First-principles data

## low-density a-InGaZnO$_{4}$ (ρ = 4.75 g/cm³), 15 O atoms (those within 4 Å of the defect) at an O vacancy holding two H (charge 0; as two H on metals; the missing O was bonded to 2 In and 1 Ga; nearest metals Ga at 1.7 Å, In at 2.0 Å, In at 2.4 Å, Ga at 3.3 Å and Zn at 3.8 Å)
r2SCAN results
remark: not checked against measurements; a learned potential made the glass
mean O 1s ΔBE (initial state, same atoms, defective minus defect-free): -0.03 eV